DFT results

hybrid DFT (HSE06) gives an N vacancy near the interface of Si₃N₄ on the polar faces of Al₀.₂₅Ga₀.₇₅N (1.2 Å into the amorphous Si3N4 from interface 1, the metal face, (0001), of Al0.25Ga0.75N against Si3N4, at a site bonded to 1 Ga + 2 Si) (remark: one site in one model; a metastable level; this method missed its lab check) a defect level above the Al₀.₂₅Ga₀.₇₅N VBM for a change of charge from +3 to +2 with atoms frozen in the initial-state geometry of 3.09 eV, a reorganisation energy released in charge state +2 after vertical charge transition from +3 of 1.74 eV and a ΔQ between the relaxed geometries of charge states +3 and +2 of 4.2 amu^½ Å.